Within HSE06, a neutral Mg-site vacancy in cubic MgFe2 [#227] (24-atom cell) is found to have a D(E) averaged from about 0.4 eV below to about 0.4 eV above EF of 0.492 states/eV per atom, a spin polarization near EF of -42.27 %, a total spin magnetic moment of the cell of 44.37 Bohr magnetons and a maximum spin magnetic moment on a single atom of 3.020 Bohr magnetons.